Computed values

CO2 (P42/mnm) was studied in CCSD(T) on pairs of molecules (with Hartree-Fock, MP2 and D4 for the rest), where its lattice energy at the CCSD(T) level equals 26.9 kJ mol⁻¹.